A pair made of substitutional silver on the zinc site and lithium in an interstitial position (Ag_Zn–Li_i) in wurtzite zinc oxide (charge 0, Cs symmetry, local vibrational mode: the 3rd highest of 6, in a phonon gap) was studied in r²SCAN, where its fraction of the mode's kinetic energy on one Ag atom 2.52 Å from the defect Li atom equals 0.02.

Within r²SCAN, a pair made of carbon on the silicon site and hydrogen in an interstitial position (C_Si–H_i) in 3C-silicon carbide (F-43m) (3C polytype, charge +1, C3v symmetry, local vibrational mode: the 3rd highest of 4, mostly of atoms other than the defect's H and C, in a phonon gap) is found to have a weight in the mode's kinetic energy distribution (KED) of a single C at 1.54 Å from the defect C, highest of 3 such atoms of 0.29, a 2nd largest fractional contribution to the kinetic energy of the mode among the 3 carbon atoms 1.54 Å from the defect's carbon atom of 0.29 and a 3rd largest fractional contribution to the kinetic energy of the mode among the 3 carbon atoms 1.54 Å from the defect's carbon atom of 0.28.